{"formula": "AlGa3Sb2As2", "sg": "Amm2", "xc": "DFT-LDA", "remark": "doubtful: it includes the strain energy of another functional's geometry", "ΔE_mix vs. Cmmm Al2SbAs and Cmmm Ga2SbAs [meV per atom]": 5.868}